First-principles data

When an ordered monolayer of the phosphonic acid C8H19O3P (R-PO(OH)2 → RPO3H* + ½ H2, R = octyl) on clean TiC(100) (packing density 3.57 molecules/nm², 1 per supercell) is calculated with rev-vdW-DF2 (remark: this kind of calculation missed its lab check), the monolayer thickness (from the uncoated surface's top atom to the molecules', not counting H) is 9.4 Å. We ran rev-vdW-DF2 on an ordered monolayer of the carboxylic acid C7H5F9O2 (R-COOH → RCOO* + ½ H2, R = 1H,1H,2H,2H-perfluorohexyl) on bare Ni(111) (3.21 molecules per nm², 1 per cell) (remark: this kind of calculation missed its lab check) and found that its monolayer thickness (from the uncoated surface's top atom to the molecules', not counting H) is 9.9 Å.